{"formula": "78.7SiO₂·9.3P₂O₅·12TiO₂ glass", "xc": "r²SCAN+rVV10", "remark": "a learned potential made the glass", "material density [g cm⁻³]": 2.392, "modulus of elasticity in tension [GPa]": 60.4, "avg. CN of cations": 4.07, "average nearest-neighbor bond length [Å]": 1.636, "ΔE_f [eV/atom]": -2.85}